First-principles data

r2SCAN predicts that monoclinic ordered Zr0.5Ti0.5O2 [P2/c, monoclinic] has a D_calc of 5.30 g/cc, a formation energy ΔE_cp relative to the most competing phases of 5 meV/atom and a cohesive energy of the solid of 7.15 eV/atom. Experimentally, Zr0.5Ti0.5O2 (orthorhombic, Pbcn) has a density of 5.15 g/cm³ (theoretical density from unit cell).